Simulation summary

| compound | symmetry | functional | net moment [μB/atom] |
|---|---|---|---|
| tetragonal Co2PtNi | P4/mmm | DFT-LDA | 1.16 |